{"compound": "4H-SiC", "space_group": "P63mc", "system": "P on C's site next to P on Si's site, in its lowest form at each charge", "method": "DD-r²SCAN", "remark": "the pair may not be bound; not checked against measurements", "(2+/0) defect level above the top of the valence band [eV]": 2.61, "pressure coefficient of the energy separation from the VBM up to the (+2/0) level [meV/GPa]": 5, "d[EC − ε(+2/0)]/dP [meV/GPa]": -2}
{"compound": "monoclinic HfO2", "space_group": "P21/c", "system": "cadmium-for-hafnium substitution (Cd_Hf), total magnetization (μB): 1 for q = +1, 0 for q = 0", "method": "HISS", "remark": "the same atoms are lower as another defect; this method missed its lab check", "(+/0) defect level above the top of the valence band [eV]": 1.16, "donor ionization energy (+/0) [eV]": 5.42}